BeSe (P63mc), Ag on Be's site by r2SCAN, against HSE06's band edges -> ionisation energy of the Ag acceptor (E$_{A}$ − E$_{VBM}$) 0.92 eV, trap depth of the deepest defect level, relative to the nearest band edge 0.92 eV
MgCdSi$_{2}$P$_{4}$ (No. 7), Ag substituting for Mg (AgMg) by r2SCAN+rVV10, against HSE06's band edges -> ionisation energy of the Ag acceptor (E$_{A}$ − E$_{VBM}$) 0.58 eV, trap depth of the deepest defect level, relative to the nearest band edge 0.58 eV